r²SCAN-D4/SMD//B3LYP-D4 run on aqueous-phase F⁻ attack that cleaves the Si–N bond of the SiN_x model cluster Si(OH)3-NHSiH3, 2 added explicit waters, c(etchant) = 1 mol/L, along the associative path (remark: this method missed its lab check; ωB97M-V's Si-N barriers are far below those from measured etch rates) finished: Gibbs energy barrier at 25 °C (largest rise from the reactants or any minimum reached first) = 49.4 kJ/mol, log10 of the Eyring rate per bond in s⁻¹ (25 °C, 1 mol/L of etchant) = 4.1
LDA run on Ca-Sn co-doped wurtzite GaN with 4.17% Ca and 4.17% Sn on the cation sites, cell and ions relaxed to zero stress, single Ga44Ca2Sn2N48 SQS cell (remark: the same calculation in r2SCAN+rVV10 missed its lab check) finished: optical permittivity perpendicular to c = 5.84, optical permittivity along c = 6.00
r²SCAN+rVV10 run on clean Ir(111), Ti atom (bonded to 4 Br, and to 4 Ir of the surface) of intact adsorbed TiBr4, surface concentration Γ = 0.98 nm⁻² finished: shortest bond length Ti-Br = 2.38 Å, longest bond length Ti-Br = 2.60 Å, shortest bond length Ti-Ir (to the surface) = 2.35 Å, longest bond length Ti-Ir (to the surface) = 3.33 Å, height above the adsorbate-free surface's top heavy atom = 2.3 Å
rev-vdW-DF2 run on Ru(dmpd)2* → Ru(CH3C(CH)CHC(CH2)CH3)(dmpd)* + H* on Ru(0001) + 3.8 NH/nm², 1.59 nm² cell, dmpd: 2,4-dimethylpentadienyl (remark: this method missed its lab check on clean surfaces' barriers) finished: activation barrier from the adsorbed reactant = 0.17 eV, energy of the transition state less that on the clean surface, both relative to the gas = 0.67 eV
r2SCAN run on near-interface H interstitial in the o-Hf0.5Zr0.5O2(100)/a-Al2O3 stack, 0.9 Å into the orthorhombic Hf0.5Zr0.5O2 from interface 2, bonded to 1 O at charge +1, bonded to 1 Al + 1 Hf + 1 Zr at charge -1 (remark: one site in one model; the same calculation in HSE06 missed its lab check) finished: transition level above valence band of orthorhombic Hf0.5Zr0.5O2 (+1/-1) = 2.86 eV
rev-vdW-DF2 run on SiH4 adsorbed on Si-terminated C54-TiSi2(111) precovered with 3.9 (Cp) per nm², slab area 1.82 × 10⁻¹⁴ cm² per cell (remark: the layer has a lower arrangement that the search missed) finished: net Bader charge on the adsorbate = 0.00 e, work function change on adsorption = 0.01 eV, highest harmonic wavenumber of the adsorbate = 2190 cm-1
PBEsol run on amorphous phase of Ta30Si45C25, prepared by the melt-quenching technique (remark: some light atoms bonded to each other; not fully relaxed; a learned potential made the glass) finished: density = 8.49 g/cm³
HSE06 on r²SCAN geometries run on amorphous GaZnO_x (Ga/Zn = 5/1), O atom (bonded to 2 Ga and 1 Zn; 3.17 Å from the defect) at interstitial H (charge -1; as a hydroxyl; nearest metals Zn at 2.2 Å, Ga at 2.6 Å, Ga at 2.7 Å, Ga at 2.8 Å and Ga at 2.9 Å) (remark: such values missed their lab check; a learned potential made the glass; metals trap two of the electrons; includes a lasting rearrangement of the glass) finished: quadrupole coupling C_Q of ¹⁷O = 6.12 MHz
r²SCAN+rVV10//rev-vdW-DF2 run on SiHI3 adsorbed on Mo/Si-terminated tetragonal MoSi2(110) (remark: the same calculation in rev-vdW-DF2 missed its lab check; some starts fell apart, so it may be short-lived) finished: adsorption energy (negative if bound) = -2.99 eV, formation energy (against HI(g), SiH4(g) and H2(g)) = -5.09 eV
PBEsol ΔSCF on r²SCAN+rVV10 geometries run on clean GaN(10-10) surface, surface Ga atom (bonded to 3 N, and to Cl of the adsorbate; 0.2 Å below the adsorbate-free surface's top heavy atom; one of 2 alike) beside reacted SiCl4 (split into Cl3Si (on Ga and N) and Cl (on Ga)), surface concentration Γ = 1.01 nm⁻² (remark: its lab check passed, but had no case like this; other products may be lower) finished: core-level Ga 2p3/2 binding-energy shift (relative to the substrate's own line) = 0.40 eV
HSE06 on r²SCAN geometries run on amorphous In-Ga-Zn-O (In:Ga:Zn = 1:4:1), Ga atom (bonded to 5 O; 3.65 Å from the defect) at an O vacancy (charge 0; the missing O was bonded to 3 Ga; nearest metals Ga at 1.5 Å, Ga at 1.7 Å, Ga at 2.5 Å, Ga at 3.3 Å and Ga at 3.5 Å) (remark: such values missed their lab check; a learned potential made the glass) finished: quadrupole coupling C_Q of ⁷¹Ga = -16.3 MHz
DLPNO-CCSD(T)/CBS//B3LYP-D4 plus ωB97M-V/SMD solvation run on the aqueous oxidation of the Si-H bond of SiF3-H by H2O2 with NH3, 3 further explicit waters, etchant at 1 mol/L, its parts already together, multistep oxidation (remark: this method missed its lab check) finished: Gibbs energy barrier at 25 °C (largest rise from the reactants or any minimum reached first, even off the path) = 78.9 kJ/mol, log10 of the Eyring rate per bond in s⁻¹ (25 °C, 1 mol/L of preassociated etchant) = -1.0
r2SCAN run on Cl substituting for Ni at the coincidence interface of Si-terminated NiSi2(111) with Ta-terminated WC-type TaN(0001), 1 solute per 0.88 nm², 7:12 surface unit cell match, twist angle 10.9°, TaN strain -1% and -1% (remark: not checked against measurements; an idealized interface, with no sites tried inside the TaN; the solute relaxes over 1 Å off that site) finished: segregation energy from a substitutional site in bulk NiSi2 (negative if bound) (most stable site) = -2.60 eV
r²SCAN-D4/SMD//B3LYP-D4 run on Si-C cleavage by NH2O⁻(aq) in Si(OH)2F-CH2SiH3 (cluster model for SiC or SiCO), 3 added explicit waters, c(etchant) = 1 mol/L, along the associative path (remark: this method missed its lab check) finished: Gibbs energy of the reactant complex relative to the separated reactants (25 °C) = -37.5 kJ/mol, Gibbs energy of the first transition state relative to the separated reactants (Si-O forms and 2 H transfers, 25 °C) = 22.3 kJ/mol, Gibbs energy of the first intermediate relative to the separated reactants (adduct, 25 °C) = -7.6 kJ/mol, Gibbs energy of the second transition state relative to the separated reactants (Si-O forms, 25 °C) = 50.6 kJ/mol, Gibbs energy of the second intermediate relative to the separated reactants (adduct, 25 °C) = 42.5 kJ/mol, Gibbs energy of the third transition state relative to the separated reactants (Si-C breaks and H transfer, 25 °C) = 95.9 kJ/mol
optB88-vdW//rev-vdW-DF2 run on step SiH3Cl* → SiH2Cl* + H* on Cl-precovered CsCl-type RuSi(110) (Ru/Si termination, 7.2 Cl nm⁻²), slab area 0.97 × 10⁻¹⁴ cm² per cell (remark: the same calculation in rev-vdW-DF2 missed its lab check on clean surfaces' barriers; the surface itself rearranges; the layer rearranges into a higher form than its reference, and a lower one may exist) finished: reverse activation barrier from the separately adsorbed products = 0.37 eV, energy of the transition state relative to the gas-phase reactant = -0.48 eV, energy of the transition state less that on the clean surface, both relative to the gas = 0.69 eV
r2SCAN run on C-type Y2O3, diffusion of interstitial ruthenium, path: the lowest for long-range travel, charge +2 (remark: a change of spin could lower the barrier; the supercell may bias an open shell's anisotropy; a doubtful electronic state; not checked against measurements) finished: lowest principal value of the saddle's elastic dipole less the ground state's orientation average (positive if it expands the crystal) = -9.2 eV, middle principal value of the saddle's elastic dipole less the ground state's orientation average (positive if it expands the crystal) = 2.4 eV, highest principal value of the saddle's elastic dipole less the ground state's orientation average (positive if it expands the crystal) = 14.4 eV